Calculated properties

When C at the symmetric Σ5 (210)[001] tilt GB in Mo (bcc) (interstitial impurity, 1.13 impurity atoms per nm²) is calculated with r²SCAN, the nearest-neighbor C-Mo distance (shortest) is 2.22 Å, the Bader partial charge on the C solute is -1.53 e and the extra boundary-normal displacement of the grains compared with the clean boundary (positive = expansion) is 0.03 Å.